{"formula": "interfacial N dangling bond backed by two Ga and one Al, with F added, in Si3N4 on the polar faces of Al0.25Ga0.75N", "case": "1.1 Å into the Al0.25Ga0.75N from interface 2, the N face, (000-1), of Al0.25Ga0.75N against Si3N4", "xc": "r2SCAN", "remark": "one site in one model; a metastable level in HSE06; a lower structure may be missing; a nearby site is lower; a lower state of another sort isn't counted; involves a charge at which the stack's own anions bond to each other; the carrier is trapped on other atoms nearby; the same calculation in HSE06 missed its lab check", "transition level above valence band of Al0.25Ga0.75N (+4/+3) [eV]": 1.82}